[PBEsol] ZnCd2Te3 in I-4m2, #119, Ga_{Zn}, site fraction 1/5: a-axis lattice constant = 4.511 angstrom, c-axis length = 19.17 angstrom, doped-site bond distance d_avg, averaged over the 4 nearest neighbours = 2.781 angstrom, relative change in volume per atom = 1.350 %
[PBE] (100)-oriented NiPtGeSi surface in Pmn2_1, #31, film thickness 5.4 Å: N(E) within ~0.2 eV of EF = 0.563 states/eV per atom
[PBEsol] MoVB4 in Pmmm, #47, Ti_{V}, site fraction 1/4: a-axis lattice constant = 3.029 angstrom, b-axis length = 3.111 angstrom, c-axis length = 5.248 angstrom, doped-site bond distance d_avg, averaged over the 12 nearest neighbours = 2.340 angstrom, relative change in volume per atom = 0.866 %
[LDA] NbSe2 in P6_3/mmc, #194, free-standing 2D crystal, 5 layers thick: N(E) within ~0.2 eV of EF = 0.917 states/eV per atom
[PBEsol] InAl2Sb3 in I-4m2, (100) surface, 8.9 Å film: E_surf = 0.5 J/m^2
[HSE06] Cu2Bi2Al2S3Cl8 in P63/m, sheet, 2 layers: calculated minimum direct band gap = 2.263 eV
[r2SCAN] LiCrSSe in R3m: maximum local spin moment = 3.060 μB
[HSE06] SnSSe in P2_1/m, #11, free-standing 2D crystal, 1-layer: valence band maximum below the vacuum level = 6.6 eV
[r2SCAN] ZrWN2 in P-6m2, neutral Zr vacancy, 32-atom cell, from the pure elements (remark: doubtful: it includes the strain energy of another functional's geometry): defect formation enthalpy ΔHf = 2.4 eV
[r2SCAN] Zr3HfCN3 in Pmmm, #47, Mo_{Hf}, site fraction 1/4: a-axis lattice constant = 3.245 angstrom, b-axis length = 4.589 angstrom, c-axis length = 6.506 angstrom, doped-site bond distance d_avg, averaged over the 6 nearest neighbours = 2.335 angstrom, relative change in volume per atom = -0.805 %
[PET-MAD-S 1.6 (machine-learned potential)] (010)-oriented Mo3W surface in Immm, #71, film thickness 4.4 Å: E_surf = 3.0 J/m^2
[MACE-MPA-0 (machine-learned potential)] (110)-oriented chalcopyrite InCuSe2 surface in I-42d, #122, film thickness 6.2 Å: E_surf = 0.3 J/m^2
[GFN1-xTB (tight binding)] Pb2SeTe in P4/mmm: volume = 28 Å3/atom
[PBE] HfZr4TaNbN7 in Cm: N(E) within ~0.4 eV of EF = 0.337 states/eV per atom, energy of mixing ΔE_mix (reference states: HfZr4Nb2N7 and HfZr4Ta2N7, both in space group C2/m) = -0.868 meV/atom
[rev-vdW-DF2] chalcopyrite ZnSnP2 in I-42d: volume = 23 Å3/atom
[PBEsol] TaSiC2 in P6_3mc, #186: N(E) within ~0.2 eV of EF = 0.341 states/eV per atom, G_Hill = 102.0 GPa, polycrystalline Young's modulus (Hill) = 263.2 GPa, C11 = 394.4 GPa, C12 = 121.2 GPa, C13 = 124.4 GPa